pre-reactive complex of MoO2Cl2 and NH3 in their gas-phase addition to form Mo(NH2O)(OH)Cl2, total electron spin 0
functional: PW6B95-D3(BJ)//ωB97X-D3(BJ)
remark: not checked against measurements
H(298 K) − ΣH(free reactants, 298 K): -63.8 kJ/mol

reaction AlCl* + H* → Al* + HCl* on Al/Rh-terminated RhAl(110)
functional: harmonic transition-state theory on RPBE//rev-vdW-DF2
remark: no saddle, and the path may rise further
base-10 logarithm of the per-site forward rate constant in s⁻¹ at 200 °C and unit coverages: -11.1
base-10 logarithm of the per-site forward rate constant in s⁻¹ at 300 °C and unit coverages: -6.8
base-10 logarithm of the per-site forward rate constant in s⁻¹ at 400 °C and unit coverages: -3.8
base-10 logarithm of the per-site reverse rate constant in s⁻¹ at 300 °C and unit coverages: 12.6

gaseous SiF3(OEt), name: ethoxytrifluorosilane
functional: B2GP-PLYP-D3(BJ)//ωB97X-D3(BJ)
remark: not checked against measurements; the ion is at best metastable; a dipole-bound anion wouldn't show in this basis
electron affinity E(optimized neutral) − E(optimized anion): -0.83 eV

*WOF2 → *WOF + *F over W(110)
functional: harmonic transition-state theory on rev-vdW-DF2
remark: this method missed its lab check on barriers
log10 of the forward rate coefficient in s⁻¹ at 200 °C: 11.0
log10 of the forward rate coefficient in s⁻¹ at 300 °C: 11.3
log10 of the forward rate coefficient in s⁻¹ at 400 °C: 11.6
base-10 logarithm of the per-site reverse rate constant in s⁻¹ at 300 °C and unit coverages: 8.5
log10 of the fraction of gas-phase collisions with the surface that lead to reaction at 300 °C: 0.0

5-layer stack of MoS2 in AbA BcB CaC BcB CaC stacking, site letters run upward through the stack, cations lowercase and anions uppercase
functional: LDA
remark: not checked against measurements
VBM relative to the vacuum level above: -5.460 eV
conduction-band minimum (CBM) measured from the upper-surface vacuum level: -4.659 eV

He–Hg pair (neutral atoms, isolated), lowest state found, head-on (180° c.m. scattering), c.m. energies
functional: scalar-relativistic LDA
remark: not checked against measurements
distance of closest approach at 1 eV: 1.887 angstrom
distance of closest approach at 3 eV: 1.563 angstrom
distance of closest approach at 10 eV: 1.225 angstrom
distance of closest approach at 30 eV: 0.953 angstrom
distance of closest approach at 100 eV: 0.687 angstrom
distance of closest approach at 300 eV: 0.4859 angstrom

Hf(OiPr)4 adsorbed on hydroxylated anatase TiO2(001), with 4.7 terminal OH per nm², coverage 0.39 per nm², intact
functional: HSE06-D3//r2SCAN+rVV10
remark: not checked against measurements; distant slab atoms move, so it may depend on the cell's size; the real surface's reconstruction is left out; counts from the monomer, though the vapour can be largely dimers
binding energy to the surface (negative if bound): -2.62 eV

rearranged form of amorphous SiO2 with F, one impact of a neutral 15 eV Ar atom, incident along the normal, aimed at a point 0.1 Å from the highest Si atom, on a line that passes 0.89 Å from F 0.8 Å above the top and 0.10 Å from Si 0.4 Å below the top, slab at 0 K, at the moment of the greatest force on the projectile
functional: RPBE on r2SCAN geometries
remark: not checked against measurements; one trajectory, not a mean; a learned potential made the glass
P.E. w.r.t. the resting slab and a non-interacting projectile: 4.86 eV

the reactant complex of the gas-phase ligand exchange Al(CH3)2Cl + SiH3N(CH3)2 → Al(N(CH3)2)(CH3)Cl + SiH3CH3, singlet
functional: ωB97X-D3(BJ)
Al–C separation for the bond that undergoes scission in the reaction: 1.96 angstrom
Al–C Mayer BO (bond cleaved in the reaction): 1.09
Si–N separation for the bond that undergoes scission in the reaction: 1.80 angstrom
Si–N Mayer BO (bond cleaved in the reaction): 0.86
Al–N separation for the bond created by the reaction: 2.04 angstrom
Mayer bond order of the new Al–N bond made by the reaction: 0.49

amorphous HfO2 with 6.7 OH per nm², C atom (bonded to H, 2 C and Hf; one of 5 alike) of intact adsorbed HfCp(NMe2)3, coverage 0.84 per nm²
functional: HSE06 ΔSCF on r2SCAN+rVV10 geometries
remark: not checked against measurements; one small patch, and a learned potential made the glass; at best metastable, as a reacted form is lower; a bond of the surface opens
C 1s binding energy shift relative to C bonded to H, 2 C and Hf in gas-phase HfCp(NMe2)3: -0.66 eV

bare beta-Si3N4(0001), etch step *NH2 + *NH → *N + NH3(g) (NH3 forming from NH2 and a neighbouring NH; once the site has reacted with 3 HF), in-plane supercell area: 1.50 nm2
functional: RPBE//r2SCAN+rVV10
remark: not checked against measurements; the initial surface may have a lower form; the surface is metastable, as it has a lower form
ΔE_r for forming the separated products: 1.09 eV
reaction energy with the adsorbed products as the final state: -0.25 eV

the reaction Nb(cyclo[CCHCHCHCH])(CO)4* → Nb(CO)4* + cyclo[CCHCHCHCH]* on Si-terminated NbSi2(10-12)
functional: optB88-vdW//rev-vdW-DF2
remark: this method puts whole depositions too far uphill; the surface itself rearranges
ΔE_rxn (species adsorbed separately): -0.72 eV

gas-phase dissociation BH(OMe)⁺ → B(OMe) + H⁺
functional: ωB97M-V//ωB97X-D3(BJ)
remark: not checked against measurements
fragmentation energy at 0 K: 9.46 eV

substitutional N at the O site in a-InGaZnO with In:Ga:Zn = 1:1:2, parent site O, CN = 4: Ga (1.88 Å), Zn (2.02, 2.07, 2.08 Å)
functional: HSE06
remark: a learned potential made the glass; not checked against measurements, and a related check on crystals missed; a single hole may be bound too weakly; one site in one model; may include the glass's own relaxation
transition level ε(+/0) measured down from the CBM: 1.58 eV
transition level ε(+/0) measured from the VBM: 1.00 eV

non-crystalline In–Ga–Zn oxide with [In]:[Ga]:[Zn] = 10:1:1, O atom (of a hydroxyl; neighbours Zn at 2.12 Å (which has 4 O), In at 2.19 Å (5 O), In at 2.20 Å (6 O); H at 0.982 Å; 0.98 Å from the defect) at interstitial H (charge +1; as a hydroxyl; nearest metals In at 2.5 Å, In at 2.6 Å, Zn at 2.8 Å, In at 3.1 Å and Ga at 3.3 Å)
functional: HSE06 ΔSCF on r2SCAN geometries
remark: a learned potential made the glass; without the cell's charged background, about 0.2 eV higher per unit of positive charge
XPS chemical shift ΔE_b of the O 1s level relative to its mean in the defect-free film: 2.24 eV

α-SnO (P4/nmm), vacancy of O next to a vacancy of Sn, charge 0, atom: O with 3 Sn at 2.09 to 2.13 Å, 2.5 Å from the defect
functional: r2SCAN
O Bader charge q (ground state): -1.28 e
change in O Bader charge relative to the perfect crystal: 0.04 e

δ-ZnCl2(100) surface, reaction Zn* + 2 Cl* + HCOOH(g) → Zn vacancy + ZnCl(HCOO)(g) + HCl(g) at a top Zn atom (originally bonded to 4 Cl), in-plane supercell area: 1.82 nm2
functional: RPBE//r2SCAN+rVV10
remark: r2SCAN+rVV10 missed its lab check on which materials etch
ΔE_rxn per atom removed (overall reaction): 1.74 eV

dimerized Ge(100)-(2×1) with each dimer atom's dangling bond saturated by one H, ordered monolayer of the alkene C13H26 (Ge-H* + R-CH=CH2 → Ge-CH2CH2R*, R = undecyl), 3.13 × 10¹⁴ molecules/cm², 1 per cell
functional: rev-vdW-DF2
remark: not checked against measurements
average reaction energy per adsorbate (uncoated surface and gas as reference, negative = favourable): -2.22 eV
reaction energy per unit area relative to the uncoated surface and gas-phase molecules (negative = favorable): -6.9 eV/nm²

non-crystalline InGaZnO4, O atom (bonded to 1 In and 3 Zn; 3.20 Å from the defect) at an O vacancy (charge 0; the missing O was bonded to 2 Ga and 1 Zn; nearest metals Ga at 1.1 Å, Zn at 2.1 Å, Ga at 2.8 Å, Ga at 3.0 Å and Ga at 3.2 Å)
functional: r2SCAN
remark: such values missed their lab check; a learned potential made the glass
¹⁷O NMR quadrupolar coupling parameter C_Q: -1.82 MHz
electric-field-gradient (EFG) asymmetry η: 0.19

LaF3 surface with (0001) orientation, reaction La(CH3)3* → La vacancy + La(CH3)3(g) at a top La atom (originally bonded to 9 F), in-plane supercell area: 1.33 nm2
functional: ωB97M-V//r2SCAN+rVV10
remark: not checked against measurements
desorption energy of the volatile etch product: 5.59 eV

the gas-phase reaction PCl2(OSiMe3) → PCl2 + OSiMe3
functional: ωB97M(2)//PBE0-D3(BJ)
remark: not checked against measurements
bond dissociation enthalpy at 298 K: 435.1 kJ/mol

Si(111):H with one H on every atop site, band of the rock of CH3 bonded to N (mixed with the rock of CH3 bonded to C; the lower in wavenumber of 2 such; 6 modes per cell) at the reacting site after the step Si-H* + Hf(NEtMe)4 → Si-Hf(NEtMe)3* + HNEtMe, slab model with a cell area of 1.2 nm²
functional: PBEsol
remark: the product may have lower forms
intensity-weighted band center in the harmonic approximation: 1067 cm⁻¹

t-phase HfO2 (space group P42/nmc) with 6.25 cation% Al and 6.25 cation% Ta, σ = 0, single SQS configuration, Hf28Al2Ta2O64
functional: r2SCAN
remark: the same calculation in r2SCAN+rVV10 missed its lab check; the tetragonal cell is distorted, and is tetragonal only on average
ΔE relative to the polar Pca2_1 phase: 18.8 meV per formula unit

OH-terminated 4H-SiC(0001) (one OH per surface Si atom), reaction O-H* + Hf(NMe2)4 → O-Hf(NMe2)3* + HNMe2 (with further changes of bonds; Hf(NMe2)4 = tetrakis(dimethylamido)hafnium), 0.98 nm² supercell, gas pressure 10 Pa
functional: transition-state theory on r2SCAN+rVV10
remark: this method missed its lab check on sticking probabilities; includes a surface proton's move; no saddle was found; on the hexagonally stacked one of this polytype's two terraces; other bonds change too
log10 of the site-normalized net reaction rate in s⁻¹ at 150 °C, with competing channels neglected: 4.1
log10 of the site-normalized net reaction rate in s⁻¹ at 250 °C, with competing channels neglected: 3.7
log10 of the site-normalized net reaction rate in s⁻¹ at 350 °C, with competing channels neglected: 2.1
log10 of the site-normalized net reaction rate in s⁻¹ at 450 °C, with competing channels neglected: 0.8

Cl-covered Si(001)-2×1, with one Ge atom just under the site, reaction H2(g) + Cl* → H* + HCl(g) (exchange with a surface group; the two bonds swap partners) at a surface Si atom, 2.36 nm² cell
functional: RPBE//r2SCAN+rVV10
remark: not checked against measurements
E_a (relative to the adsorbed state): 2.36 eV
E_TS relative to separated reactants: 2.36 eV
E_a,rev (from adsorbed products): 1.82 eV

bare TiN(100), reaction [C5H7O2]* + Hf(NMe2)4 → NMe2* + [C5H7O2]Hf(NMe2)3* (Hf(NMe2)4 = tetrakis(dimethylamido)hafnium) at a full inhibitor layer of acetylacetone (enol) (bound by Hacac → C5H7O2* + ½ H2; 3.4 per nm²), 1.78 nm² cell
functional: optB88-vdW//r2SCAN+rVV10
remark: not checked against measurements; from a constrained structure, not a true saddle; its electronic state is in doubt
activation energy E_a referenced to the adsorbed state: 3.78 eV

AlOs (No. 221), Os self-interstitial
functional: RPBE
remark: the same calculation in r2SCAN missed its lab check on diffusion in compounds; uses lower magnetic states in which it wasn't relaxed
E_m: 0.26 eV
activation enthalpy of diffusion, ΔH_f + ΔH_m, at stoichiometry and 300 °C: 6.02 eV

adsorbate-free α-Al2O3(0001), ordered monolayer of the phosphonic acid C6H7O3P (R-PO(OH)2 → RPO3H* + H*, R = phenyl, H* on a surface anion)
functional: optB88-vdW on rev-vdW-DF2 geometries
remark: this kind of calculation missed its lab check; at one density or more, protons moved, so the layer isn't quite the equation's product; at one density or more, includes a rearrangement of the surface
packing density with the lowest energy per molecule among 2.56, 3.41 and 5.11: 2.56 molecules/nm²

Yb impurity replacing Hf at the 180° DW on (010) in the polar o-phase (Pca2_1) of Hf0.5Zr0.5O2, Pbca-like DW, reversed tetragonal mode, in-register polar layers, c-layered cations, q = -1, defect at nonpolar parent position (0, 0, 0), A_DW = 53 Å² per defect, DW motion via the through-cation-plane O path
functional: HSE06 on r2SCAN+rVV10 geometries
remark: not checked against measurements
domain-wall motion barrier without the defect, for the same wall area: 0.849 eV

bare (111)-oriented copper surface, N atom (bonded to 2 C and Si) of intact adsorbed SiH3(NiPr2), adsorbed at a surface density of 1.14 × 10¹⁴ per cm²
functional: r2SCAN on r2SCAN+rVV10 geometries
remark: at best metastable, as a reacted form is lower
ground-state q_Bader(N): -1.51 e
Bader charge on N in the core-hole state, including the charge of the hole: -1.32 e
core-hole-induced increase in the adsorbate's Bader electron count (overestimates CT): 0.59

the reaction SiH3F* → SiH3* + F* on Si-terminated CoSi2(111)
functional: optB88-vdW//rev-vdW-DF2
remark: not checked against measurements
ΔE_rxn (species adsorbed separately): -0.51 eV

monoclinic (P21/c) HfO2 with Al on 6.25% of the cation sites and P on 6.25% of the cation sites, stress-free, one quasi-random Hf28Al2P2O64 cell
functional: HSE06
remark: not checked against measurements
shortest pseudocubic lattice parameter: 5.112 angstrom
intermediate pseudo-cubic cell parameter: 5.159 angstrom
maximum pseudocubic lattice parameter: 5.326 angstrom